At the HSEsol level, EuRh2Ge2(100) [No. 139] (6.2 Å thick) (remark: doubtful: it includes the strain energy of another functional's geometry) shows a surface energy of 1.63 J/m2.